compound & symmetry & system & method & result \\
\hline
Hf$_3$TiSe$_8$ & #10 & ultrathin sheet, 2 ML & HSEsol & computed band gap 0.73 eV \\
Cd$_4$Zn$_2$Se$_5$Te & #156 & - & rev-vdW-DF2 & computed gap between filled and empty levels 0.000 eV \\